Computed values

bare (100) face of Si0.5Ge0.5 reconstructed into a p(2×2) pattern of tilted dimers, recoil ejection of Ge from the surface, kick 50° from the outward normal at a random open azimuth to the Ge atom, which has 2 Ge-Ge and 1 Ge-Si bonds to the surface and is outermost, 1.22 nm² cell at 0 K, one trajectory after a recoil of 11.74 eV by r²SCAN molecular dynamics => displacement of Ge along the outward surface normal after 14.46 fs 0.51 angstrom, displacement of Ge along the outward surface normal after 30.63 fs 1.01 angstrom, displacement of Ge along the outward surface normal after 50.62 fs 1.54 angstrom, displacement of Ge along the outward surface normal after 71.95 fs 2.02 angstrom, displacement of Ge along the outward surface normal after 96.1 fs 2.52 angstrom, displacement of Ge along the outward surface normal after 122.44 fs 3.01 angstrom
clean Ge(100)-p(2×2) with buckled dimers, recoil ejection of Ge from the surface, kick along the outward normal to the Ge atom, which has 4 Ge-Ge bonds to the surface and lies 1.62 Å below the highest atom, 1.28 nm² cell at 0 K, one trajectory after a recoil of 9.06 eV by r²SCAN molecular dynamics => displacement of Ge along the outward surface normal after 10.46 fs 0.50 angstrom, displacement of Ge along the outward surface normal after 22.62 fs 1.04 angstrom, displacement of Ge along the outward surface normal after 36.17 fs 1.56 angstrom, displacement of Ge along the outward surface normal after 50.72 fs 2.07 angstrom, displacement of Ge along the outward surface normal after 66.25 fs 2.57 angstrom, displacement of Ge along the outward surface normal after 83.35 fs 3.07 angstrom